Formula	Case	Theory	Remark	¹⁷O quadrupolar coupling constant C_Q [MHz]
amorphous InGaZnO4 of low density (4.75 g/cm³)	O atom (bonded to 1 In and 2 Ga; 3.51 Å from the defect) at interstitial H (charge +1; as a hydroxyl; nearest metals Ga at 2.4 Å, Zn at 2.6 Å, Ga at 3.2 Å, In at 3.2 Å and Ga at 3.4 Å)	LAK on r²SCAN geometries	such values missed their lab check; a learned potential made the glass; includes a lasting rearrangement of the glass	4.45